Computed values

[DFT-PBEsol] orthorhombic CrTaV in Imma, no. 74, partner: Zn(0001), face: (0 1 0): Wad on Zn(0001) (PBEsol) = 3.76 J/m², wetting ratio with the zinc (0001) surface calculated using the PBEsol functional = 3.89